Compound & System & Method & Remark & Result \\
\hline
substrate-free ZrO$_{2}$ film with a thickness of 8 cation layers, cut parallel to the (101) plane of the polar Pca21 crystal & bulk P along [001], 3 surface oxygen per face per 37 Å² cell replaced, each by 2 fluorine atoms & r2SCAN+rVV10 & not checked against measurements; it may have no barrier to the lower form; only metastable & ⟨M–O⟩ bond length of 3-coordinated O at the positive polar (P⁺) termination 2.07 angstrom; average Bader charge of 3-fold coordinated O on the positive polar surface -1.27 e \\
a free-standing (011) film of 8 cation layers cut from polar orthorhombic (Pca21) Hf0.5Zr0.5O2 & polar axis c, Hf and Zr in alternate planes, with 3 × (O replaced by 2 F) on each face per 37 Å² cell & r2SCAN+rVV10 & not checked against measurements & average M–O_3c bond length on the negative polar face 2.06 angstrom; average net Bader charge of O with 3 cation neighbors at the P− surface -1.27 e \\
unsupported (111) nanosheet of 5 cation layers taken from the cubic P$\bar{4}$3m polymorph of HfO$_{2}$ & 44 Å² surface cell, 4 H$_{2}$O added to each of the top and bottom faces & r2SCAN+rVV10 & not checked against measurements; the film left that phase as it relaxed, and what it became depends on the search; some molecules are loosely bound and turn easily; sensitive to the arrangement of H & average bond length of 3-fold coordinated O at the surface with the higher vacuum level 2.09 angstrom; ⟨q$_{Bader}$⟩ of O bound to 3 cations at the higher-E$_{vac}$ surface -1.32 e; average bond length of 4-fold coordinated O at the surface with the higher vacuum level 2.21 angstrom; ⟨q$_{Bader}$⟩ of O bound to 4 cations at the higher-E$_{vac}$ surface -1.36 e; average cation–OH bond length for OH coordinated to 1 cation on the higher-vacuum-level face 2.05 angstrom; mean QTAIM charge of OH bonded to 1 cation at the surface with the higher vacuum energy level -0.67 e \\